Simulation summary

orthorhombic V₅Ge (Cmmm), under biaxial strain of +1.5% in the (100) plane
functional: PBEsol
V/N: 13 Å3/atom

Ag2CdGeS3Te (P1)
functional: PET-OMAD-S (machine-learned potential)
modulus of rigidity (Hill average): 14.70 GPa
E_VRH: 39.54 GPa
maximum zone-centre vibrational frequency of the computational cell: 369.0 cm^-1
energy per atom referenced to the Cm atomic arrangement: 5.625 meV atom⁻¹
Poisson's ratio (Hill): 0.345
aggregate compressional wave velocity VP: 3.395 km s⁻¹

monoclinic Co₂PtFe₈ (C2/m)
functional: PBEsol
net magnetic moment μ: 2.3 Bohr magnetons per atom

monoclinic La₆AgAuO₁₂ (C2/m)
functional: HSE06
distance from silver to the closest atom in its first coordination shell: 1.991 Å
longest Ag bond length in the first coordination shell: 1.991 Å

tetragonal Mo₂NiCo (P4/mmm), constrained to the Mo₂RhCo lattice
functional: PBEsol
compression modulus: 200 GPa

tetragonal CrPt₁₂Zn₃ (P4/mmm)
functional: r2SCAN
remark: doubtful: it includes the strain energy of another functional's geometry
heat of formation: -0.4 eV per atom

trigonal Pb₂Cd₃SnTe₆ (P3m1)
functional: PET-OMAD-S (machine-learned potential)
lowest ω_opt(Γ) (< 0 if imaginary): 24.55 cm^-1

NbCo4Al3 (I4/mmm)
functional: SevenNet-l3i5 (machine-learned potential)
heat of formation: -0.5 eV per atom

tetragonal Cu₂PbAs₂ (I4̄2d)
functional: LDA
V/N: 21 Å3/atom

rhombohedral SbInF₆ (R3̄)
functional: PBEsol
remark: doubtful: it relaxed to a cell whose proportions differ from the given one's by over 8%
C13: 9.44 GPa
C33: 36.27 GPa
C44: 21.99 GPa
Poisson's ratio (Hill): -0.002
aggregate compressional wave velocity VP: 2.508 km s⁻¹
speed of sound (shear waves, polycrystal): 1.775 km s⁻¹

rhombohedral RuInF₆ (R3̄m)
functional: r2SCAN
remark: not the ground state
C44: 5.65 GPa
max. atomic spin moment ms: 1.781 Bohr magnetons
Poisson's ratio (Hill): 0.280
aggregate compressional wave velocity VP: 2.322 km s⁻¹
speed of sound (shear waves, polycrystal): 1.284 km s⁻¹
Debye characteristic temperature from elastic data: 171.8 K

tetragonal V₅Al₄ (I4/mmm), under biaxial strain of +1% in the (110) plane
functional: MACE-MPA-0 (machine-learned potential)
energy difference ΔE with respect to the unstrained lattice: 1.620 meV atom⁻¹
mean biaxial stress (tension positive): 1.785 GPa